| formula | case | method | remark | isotropic hyperfine parameter a(⁶⁹Ga) [MHz] | dipolar hyperfine coupling T(⁶⁹Ga) (A∥ = A_iso + 2T) [MHz] |
|---|---|---|---|---|---|
| Ga1 N1 | Ca–Cd defect pair (CaGa–CdGa), charge -1, spin 1/2, about Cs symmetry, nucleus: Ga with 4 N at 1.90 to 1.96 Å, 3.55 Å from the atom with the most spin, mean of 2 alike | r²SCAN on HSE06 geometries | the isotropic part lacks core polarization; in a test radical the isotropic part was over 25% off the all-electron value | -14.0 | 0.36 |
| β-Ga2O3 | Re atom occupying a Ga lattice site (ReGa), charge +2, spin 1, on the Ga site with 6 O at a mean 2.00 Å, about C1 symmetry, nucleus: Ga with 6 O at 1.90 to 2.19 Å, 3.18 Å from the atom with the most spin | r²SCAN on HSE06 geometries | the isotropic part lacks core polarization; in a test radical the isotropic part was over 25% off the all-electron value | 57.3 | 1.70 |